Calculated properties

HSE06+D3(BJ) predicts that MgZn2Si3N6 in No. 157 (remark: doubtful: it includes the strain energy of another functional's geometry) has an alloy formation enthalpy from the P3m1 parent compounds ZnSiN2 and MgSiN2 of -7.664 meV/atom.